Simulation summary

[AM05] wurtzite GaAs (space group P63mc), +3.6% uniaxial strain along [0001], other dimensions held: total energy per atom referenced to zero strain = 12.95 meV/atom, uniaxial stress (+ tensile, − compressive) = 4.628 GPa
[r²SCAN] ordered NbSe0.25Te1.75 (space group Pm) (remark: doubtful: it includes the strain energy of another functional's geometry): formation enthalpy = -0.58 eV atom⁻¹
[PBEsol] TiNbO4 (space group Cmmm), +1% biaxial strain parallel to (001): lattice parameter a = 6.687 Å, lattice parameter b = 6.826 Å, lattice parameter c = 2.926 Å, mass per unit volume = 5.091 g/cm3, average nearest-neighbor distance = 1.989 Å, shortest Nb–neighbor distance in the first coordination shell = 2.025 Å
[GW (G0W0 from PBE)] YGaN2 (space group R-3m), on the lattice of ScGaN2: computed energy gap = 1.91 eV